Formula; Space group; Functional; Remark; Highest zone-center phonon [cm-1]
Gd3ScS; Pm-3m; DFT-HSE06; without LO-TO splitting; 325